DFT results

compound & space group & functional & density of states within about 0.2 eV of the Fermi level [states/eV per atom] & spin polarisation near the Fermi level [%] & largest spin moment on one atom [μB] \\
\hline
NiCo6Ge & P-6m2 & PBEsol & 1.144 & -68.72 & 1.483 \\